First-principles data

CsBaRh4Ge4(0 0 1) in P4/mmm, No. 123 | DFT-r2SCAN | surface energy σ 0.32 J/m2
Cs2YbCl4(1 1 0) in I4/mmm, No. 139 | r2SCAN+rVV10 (remark: may be polar) | surface energy σ 0.51 J/m2
Sr2ThC6(1 0 0) in P2_1/c, No. 14 | r2SCAN+rVV10 | surface energy σ 0.66 J/m2
BaRh2B2(1 1 1) in Fddd, No. 70 | DFT-r2SCAN | surface energy σ 0.85 J/m2